DFT results

Ca2Ir2In in Immm by r2SCAN => compression modulus 90 GPa